First-principles data

RhAl [Pm-3m], 0.2 at.% excess Al by r2SCAN + dilute-defect thermodynamics (remark: this method missed its lab check on diffusion in compounds; a lower path may exist) => effective activation energy for diffusion via the Al interstitial at 300 °C (formation + migration) 7.38 eV
Al2Sc [Fd-3m], 0.2 at.% excess Sc by RPBE + dilute-defect thermodynamics (remark: the same calculation in r2SCAN missed its lab check on diffusion in compounds; a lower path may exist) => effective activation energy for diffusion via the Al interstitial at 300 °C (formation + migration) 4.17 eV, effective activation energy for diffusion via the Sc interstitial at 300 °C (formation + migration) 4.20 eV